Calculated properties

Within r2SCAN+rVV10, I-4 Zr3Te(100) on F-43m TiCoSb(100) (remark: this method failed a lab check: work of separation) is found to have a work per unit area to separate the interface into two free surfaces of 2.94 J/m^2.

P4/mmm FePd(001)/C2/m Ni3Sn4(100) was studied in r2SCAN+rVV10, where its work per unit area to separate the interface into two free surfaces equals 3.21 J/m^2, its shortest interfacial contact distance equals 2.33 Å and its contact potential across the interface equals 0.14 eV.

an interfacial P_Ge or P_Si defect in the Ge/Si(001) heterostructure (1.69×10¹⁴ atoms/cm²) was studied in DFT-r2SCAN, where its energy change on moving the impurity from the main interface site to a substitutional site in the silicon interior equals -0.04 eV, its E(Si site, 6th atomic layer of Si) − E(main interface site) equals -0.03 eV, its ΔE (substituting for Si in Si atomic layer 3, relative to the main interface site) equals 0.00 eV, its substitutional impurity energy in the second atomic plane of silicon, referenced to the principal interface site equals 0.05 eV, its ΔE vs. main interface site (Si site, atomic layer 1 of Si) equals 0.13 eV and its ΔE vs. main interface site (Ge site, atomic layer 1 of Ge) equals 0.16 eV.

Within r2SCAN with HSE06 band edges, the CoGa/Ge(111) interface (remark: this method failed its lab check) is found to have a Schottky barrier to the conduction band of 0.55 eV and a Schottky barrier to the valence band of 0.10 eV.

Within r2SCAN+rVV10, Cmc21 Ag2GeS3(100)/Pm-3m Ca3PN(110) is found to have a work per unit area to separate the interface into two free surfaces of 1.10 J/m^2, a shortest interfacial contact distance of 2.45 Å and an interface dipole of 2.63 eV.

monolayer SnS2 on TiN(100) was studied in r2SCAN+rVV10 with HSE06 band edges (remark: this method failed a lab check: a barrier's change between two contacts, against spectra), where its Schottky barrier to the conduction band equals 0.133 eV and its Schottky barrier to the valence band equals 2.33 eV.

I-42d CuGaTe2(110) on F-43m CdSe(110) was studied in r2SCAN+rVV10, where its reversible work per unit area to separate the interface into two free surfaces equals 0.93 J/m^2, its shortest interfacial contact distance equals 2.40 Å and its interface dipole equals -0.11 eV.

Within r2SCAN+rVV10 with HSE06 band edges, P63/mmc Ta2AlC(0001) on top of P63mc BeO(0001)A (remark: this method failed a lab check: a barrier's change between two metals on one substrate) is found to have a Schottky barrier to the conduction band of 4.29 eV and a Schottky barrier to the valence band of 5.30 eV.

Within r2SCAN+rVV10 with HSE06 band edges, I41/a SrMoO4(001) on I4/mmm SrO2(001) is found to have a barrier height for holes going from SrMoO4 to SrO2 of -1.85 eV and a barrier height for electrons going from SrO2 to SrMoO4 of -1.38 eV.

the GaP1−xSbx (x = 0.0625)/AlAs1−xPx (x = 0.875) heterojunction, pseudomorphic on GaAs0.1875P0.8125(001) was studied in HSE06+SOC, where its barrier height for electrons going from GaP0.9375Sb0.0625 to AlAs0.125P0.875 equals -0.551 eV, its barrier height for holes going from GaP0.9375Sb0.0625 to AlAs0.125P0.875 equals 0.728 eV, its computed bandgap of GaP0.9375Sb0.0625 equals 1.973 eV and its computed bandgap of AlAs0.125P0.875 equals 2.150 eV.

interfacial Ni interstitial in the graded model of SiO2 on Si(001) (1.69×10¹⁴ atoms/cm²) was studied in DFT-HSE06 (remark: an idealized interface; this method failed its lab check), where its segregation energy from bulk Si equals -0.18 eV and its electron potential energy step due to the dopant, SiO2 side minus Si side equals 0.00 eV.

P3121 BiPO4(0001)/P63mc InN(0001)A was studied in r2SCAN+rVV10, where its work per unit area to separate the interface into two free surfaces equals 1.68 J/m^2 and its shortest interfacial contact distance equals 2.13 Å.

amorphous Zr0.9La0.1O1.95 on SiGe was studied in DFT-r2SCAN (remark: a learned potential made the glass; this method failed its lab check), where its density of the dielectric equals 5.356 g/cc and its electronic contribution to the insulator's dielectric constant equals 4.471.

interstitial hydrogen segregated at the NiGe(001)/Ge(001) interface (1.03×10¹⁴ atoms/cm²) was studied in DFT-HSE06 (remark: the contact is strongly strained; an idealized interface; the same calculation in r2SCAN failed its lab check), where its ΔE (interstitial in Ge bulk minus main interface site) equals 1.71 eV, its energy at an interstitial site in the interface with respect to the main interfacial site equals -0.02 eV and its energy of the interstitial configuration in the interior of the NiGe layer, measured from the primary interface site equals 0.83 eV.

Within r2SCAN+rVV10, Fm-3m BaS(100)/P4/nmm BiOF(001) is found to have a work per unit area to separate the interface into two free surfaces of 0.51 J/m^2, a shortest interfacial contact distance of 2.61 Å and an interface dipole of -0.17 eV.

Within r2SCAN+rVV10, P42/nmc HfO2(100)/R-3 MgPdF6(01-12) is found to have a work per unit area to separate the interface into two free surfaces of 0.68 J/m^2, a shortest interfacial contact distance of 2.09 Å and an interface dipole of -1.21 eV.

the YNi/GaP(110) interface was studied in DFT-r2SCAN, where its interfacial energy equals -1.69 J/m^2.

Within r2SCAN+rVV10, I41md NbP(001)/I4/mmm Ba2ZnN2(001) is found to have a shortest interfacial contact distance of 1.96 Å and an interface dipole of 3.48 eV.

Within DFT-r2SCAN, the RhAs/6H-SiC(000-1) interface is found to have an interfacial energy of 1.09 J/m^2.

Within r2SCAN+rVV10, Pnma SrHfO3(001) on R-3m Ba3Nb2O8(01-12) is found to have a work per unit area to separate the interface into two free surfaces of 1.32 J/m^2, a shortest interfacial contact distance of 2.27 Å and an interface dipole of 0.69 eV.

Within DFT-HSE06, Ti→Ni substitution at the TiC(111)∥4H-SiC(0001) interface (3.05×10¹⁴ atoms/cm²) (remark: a lone dopant may differ; an idealized interface; the same calculation in r2SCAN failed its lab check on Si and Ge) is found to have an energy difference ΔE for Ti-site substitution in the first TiC atomic layer, measured from the main interface site of 0.00 eV and an energy for Ti-site substitution in the TiC interior with respect to the main interfacial site of 2.09 eV.

Within HSE06+SOC, the In0.6875Al0.3125As0.25P0.75/InP heterojunction, pseudomorphic on InP(001) is found to have a barrier height for electrons going from In0.6875Al0.3125As0.25P0.75 to InP of -0.299 eV, a barrier height for holes going from In0.6875Al0.3125As0.25P0.75 to InP of 0.040 eV, a computed bandgap of In0.6875Al0.3125As0.25P0.75 of 1.644 eV and a computed bandgap of InP of 1.384 eV.

Within HSE06+SOC, the MgxZn1−xO (x = 0.375)/MgxZn1−xO (x = 0.0625) heterojunction, pseudomorphic on In0.125Ga0.875N(0001) is found to have a barrier height for electrons going from Mg0.375Zn0.625O to Mg0.0625Zn0.9375O of -0.455 eV, a computed bandgap of Mg0.375Zn0.625O of 3.341 eV and a computed bandgap of Mg0.0625Zn0.9375O of 2.605 eV.

Pt-for-Ti substitution at the TiSi/Si interface, TiSi(010) ∥ Si(110) (0.8×10¹⁴ atoms/cm²) was studied in DFT-r2SCAN (remark: another sort of site lies lower; a nearly equal site gives another shift; an idealized interface; this method failed its lab check), where its electron barrier change due to interface doping, ΦBn(doped) − ΦBn(clean) equals -0.01 eV.